Computed values

At the r²SCAN level, ScErO2Se (P21/m, monoclinic) (remark: 4f levels left out) shows a calculated minimum direct band gap of 3.31 eV.
At the r²SCAN level, Cr3WV4 (Pmmm, orthorhombic) shows a main component Vzz of the EFG tensor at W of 5.69 ×10²¹ V/m² and an asymmetry parameter of the electric field gradient at W of 0.15.
At the r²SCAN+rVV10 level, C7H7ClN4 (P21/c, monoclinic) shows a 2p-projected electron count per C site in the occupied bands of 2.6, a centroid of the occupied C 2p PDOS (E_VBM = 0) of -5.65 eV, a 1s-projected electron count per H site in the occupied bands of 0.6, a centroid of the occupied H 1s PDOS (E_VBM = 0) of -6.42 eV, a 2p-projected electron count per N site in the occupied bands of 3.3 and a centroid of the occupied N 2p PDOS (E_VBM = 0) of -4.51 eV.
At the HSE level, Na3ScP2O8 (C2/m, monoclinic) shows a calculated electronic band gap of 6.3 eV.
According to r²SCAN, BaPF (Cmcm) has a bulk modulus of 50 GPa.
According to r²SCAN, WTiP2 (P-3m1, trigonal) has an ε″ (interband, 3 eV) of 15 and an ε″ (interband, 5 eV) of 10.
According to r²SCAN+rVV10, Ag2I2Cl5 (C2/m) has an ε″ (interband, 0.5 eV) of 0.00, an ε″ (interband, 0.75 eV) of 0.65, an ε″ (interband, 1 eV) of 2.4, an ε″ (interband, 1.25 eV) of 1.4, an ε″ (interband, 1.5 eV) of 1.5 and an ε″ (interband, 2 eV) of 3.2.
At the r²SCAN+rVV10 level, PdSn6Bi2 (P-62m) shows a DOS at the Fermi level (SOC included) of 0.42 per eV per atom.